{"formula": "AgAl", "sg": "Pmmn", "case": "-1.2% biaxial strain in the (010) plane", "xc": "PBE", "remark": "doubtful", "energy relative to the unstrained cell [meV/atom]": 1.961}
{"formula": "Sr3NbRu2O9", "sg": "No. 65", "case": "+1% equibiaxial strain in (001)", "xc": "MACE-MPA-0 (machine-learned potential)", "energy relative to the unstrained cell [meV/atom]": 1.944, "mean in-plane stress, positive in tension [GPa]": 2.354}
{"formula": "K2HF", "sg": "P4/mmm", "case": "+1% biaxial strain in the (110) plane", "xc": "PET-MAD-S 1.6 (machine-learned potential)", "energy relative to the unstrained cell [meV/atom]": 0.780, "mean in-plane stress, positive in tension [GPa]": 0.590}
{"formula": "InGaAlN3", "sg": "Cm", "case": "+3% uniaxial strain along [100], other dimensions held", "xc": "SevenNet-0 (machine-learned potential)", "energy relative to the unstrained cell [meV/atom]": 9.226, "uniaxial stress, positive in tension [GPa]": 7.599}